DFT results

At the SevenNet-0 (machine-learned potential) level, Zr2CO [No. 194] shows an elastic constant C44 of 47.77 GPa, a Poisson's ratio (Hill average) of 0.331, a longitudinal speed of sound in a polycrystal of 6.571 km/s, a transverse speed of sound in a polycrystal of 3.302 km/s and an elastic Debye temperature of 471.0 K.